DFT results

ωB97M-V//ωB97X-D3(BJ) run on gaseous IrClBr, name: bromochloroiridium (remark: not checked against measurements; a ground state's spin is unsure) finished: ionization energy (adiabatic) = 9.91 eV
B2GP-PLYP-D3(BJ)//ωB97X-D3(BJ) run on gaseous PdH2, name: palladium dihydride (remark: not checked against measurements; a species has a lower, rearranged form) finished: first adiabatic ionization energy (cation relaxes to a rearranged structure) = 6.59 eV, EA_vert = 2.09 eV, adiabatic electron affinity (EA_a) = 2.17 eV
r2SCAN-D4//ωB97X-D3(BJ) run on gaseous CF3I, name: trifluoroiodomethane finished: ionization energy (adiabatic) = 10.05 eV
ωB97M-V//ωB97X-D3(BJ) run on gaseous Fe, name: iron atom (remark: not checked against measurements; a ground state's spin is unsure) finished: ionization energy (adiabatic) = 8.07 eV
r2SCAN-D4//ωB97X-D3(BJ) run on gaseous Et2S2, name: diethyl disulfide finished: ionization energy (adiabatic) = 7.60 eV
ωB97M-V//ωB97X-D3(BJ) run on gaseous TiF2, name: titanium difluoride (remark: not checked against measurements) finished: ionization energy (adiabatic) = 7.85 eV, EA_vert = 0.98 eV, adiabatic electron affinity (EA_a) = 1.07 eV, vertical electron detachment energy of the anion = 1.15 eV
PBE0-D3(BJ)//ωB97X-D3(BJ) run on gaseous CFClI2, name: chlorofluorodiiodomethane (remark: not checked against measurements) finished: first adiabatic ionization energy (cation relaxes to a rearranged structure) = 9.14 eV, EA_vert = 1.02 eV, adiabatic electron affinity (EA_a) = 1.85 eV, vertical electron detachment energy of the anion = 2.73 eV
ωB97M-V//ωB97X-D3(BJ) run on gaseous C6H4Cl (SMILES Clc1[c]cccc1) (remark: not checked against measurements) finished: ionization energy (adiabatic) = 8.53 eV
CCSD(T)//ωB97X-D3(BJ) run on gaseous CH2Br2, name: dibromomethane (remark: not checked against measurements) finished: first adiabatic ionization energy (cation relaxes to a rearranged structure) = 10.16 eV, adiabatic electron affinity EA_ad (anion fragments into a weakly bound complex) = 0.89 eV, VDE (anion optimizes to a loose complex of fragments) = 3.64 eV
ωB97M-V//ωB97X-D3(BJ) run on gaseous OsI, name: osmium monoiodide (remark: not checked against measurements; includes a large, rough spin-orbit shift) finished: ionization energy (adiabatic) = 8.24 eV, adiabatic electron affinity (EA_a) = 1.78 eV
r2SCAN-D4//ωB97X-D3(BJ) run on gaseous GeI2, name: diiodogermylene (remark: not checked against measurements) finished: ionization energy (adiabatic) = 8.81 eV, adiabatic electron affinity (EA_a) = 1.94 eV
ωB97M-V//ωB97X-D3(BJ) run on gaseous TiPhCl2, name: dichloro(phenyl)titanium (remark: not checked against measurements) finished: first adiabatic ionization energy (cation relaxes to a rearranged structure) = 7.70 eV
ωB97M-V//ωB97X-D3(BJ) run on gaseous SnCl(C2H4), name: chloro(ethylene)tin (remark: not checked against measurements) finished: ionization energy (adiabatic) = 6.73 eV
CCSD(T)//ωB97X-D3(BJ) run on gaseous CFBr2, name: dibromofluoromethyl radical finished: ionization energy (adiabatic) = 8.01 eV
PBE0-D3(BJ)//ωB97X-D3(BJ) run on gaseous GaH2F, name: fluorodihydridogallium (remark: not checked against measurements) finished: first adiabatic ionization energy (cation relaxes to a rearranged structure) = 9.24 eV, adiabatic electron affinity (EA_a) = 0.53 eV, vertical electron detachment energy of the anion = 1.42 eV
ωB97M-V//ωB97X-D3(BJ) run on gaseous ZrF4(NCMe), name: (acetonitrile)tetrafluorozirconium (remark: not checked against measurements) finished: first adiabatic ionization energy (cation relaxes to a rearranged structure) = 11.03 eV, adiabatic electron affinity (EA_a) = 0.64 eV, vertical electron detachment energy of the anion = 2.39 eV
B2GP-PLYP-D3(BJ)//ωB97X-D3(BJ) run on gaseous WO(NMe2), name: (dimethylamido)oxotungsten (remark: not checked against measurements; a ground state's spin is unsure) finished: ionization energy (adiabatic) = 6.96 eV, adiabatic electron affinity (EA_a) = 1.13 eV, vertical electron detachment energy of the anion = 1.20 eV
r2SCAN-D4//ωB97X-D3(BJ) run on gaseous RhFCl, name: chlorofluororhodium (remark: not checked against measurements; a ground state's spin is unsure) finished: ionization energy (adiabatic) = 10.23 eV
CCSD(T)//ωB97X-D3(BJ) run on gaseous CF2Cl, name: chlorodifluoromethyl radical finished: ionization energy (adiabatic) = 8.50 eV, adiabatic electron affinity (EA_a) = 2.04 eV
r2SCAN-D4//ωB97X-D3(BJ) run on gaseous FeH2(CO)4, name: tetracarbonyldihydridoiron (remark: not checked against measurements; a ground state's spin is unsure) finished: first adiabatic ionization energy (cation relaxes to a rearranged structure) = 8.77 eV
B2GP-PLYP-D3(BJ)//ωB97X-D3(BJ) run on gaseous Si2H5, name: disilanyl radical finished: ionization energy (adiabatic) = 7.55 eV
r2SCAN-D4//ωB97X-D3(BJ) run on gaseous NbF5(PH3), name: pentafluoro(phosphine)niobium (remark: not checked against measurements; DFT may falsely share the charge between the ion's pieces) finished: adiabatic IP (cation fragments into a weakly bound complex) = 9.53 eV
ωB97M-V//ωB97X-D3(BJ) run on gaseous LaH(NH2), name: amidohydridolanthanum (remark: not checked against measurements) finished: ionization energy (adiabatic) = 5.09 eV
PBE0-D3(BJ)//ωB97X-D3(BJ) run on gaseous TaCl5(PH3), name: pentachloro(phosphine)tantalum (remark: not checked against measurements; DFT may falsely share the charge between the ion's pieces) finished: adiabatic IP (cation fragments into a weakly bound complex) = 9.26 eV
B2GP-PLYP-D3(BJ)//ωB97X-D3(BJ) run on gaseous GeCl4, name: germanium tetrachloride (remark: not checked against measurements) finished: ionization energy (adiabatic) = 11.33 eV, EA_vert = 0.63 eV, adiabatic electron affinity (EA_a) = 1.86 eV, vertical electron detachment energy of the anion = 3.49 eV
PBE0-D3(BJ)//ωB97X-D3(BJ) run on gaseous CFI2, name: fluorodiiodomethyl radical finished: ionization energy (adiabatic) = 7.71 eV
r2SCAN-D4//ωB97X-D3(BJ) run on gaseous Zn(NEtMe), name: (ethylmethylamido)zinc (remark: not checked against measurements; the ion is at best metastable) finished: ionization energy (adiabatic) = 7.06 eV
ωB97M-V//ωB97X-D3(BJ) run on gaseous SiCl(NCMe), name: (acetonitrile)chlorosilicon (remark: not checked against measurements) finished: ionization energy (adiabatic) = 5.94 eV
r2SCAN-D4//ωB97X-D3(BJ) run on gaseous SiHCl3, name: trichlorosilane (TCS) finished: ionization energy (adiabatic) = 11.07 eV
PBE0-D3(BJ)//ωB97X-D3(BJ) run on gaseous H3PO3, name: phosphonic acid (remark: not checked against measurements) finished: ionization energy (adiabatic) = 10.51 eV
r2SCAN-D4//ωB97X-D3(BJ) run on gaseous AlHI, name: hydridoiodoaluminium finished: ionization energy (adiabatic) = 7.27 eV
CCSD(T)//ωB97X-D3(BJ) run on gaseous Rh(OH)2, name: dihydroxorhodium (remark: not checked against measurements; a ground state's spin is unsure) finished: ionization energy (adiabatic) = 9.01 eV